tetragonal FePd$_{12}$Bi$_{3}$ (#123) / r2SCAN / magnetisation 0.18 T / spin polarisation at Fermi level -41 %
orthorhombic BiTiS$_{3}$ (#62) / r2SCAN+rVV10 / magnetisation 0.11 T / spin polarisation at Fermi level 94 %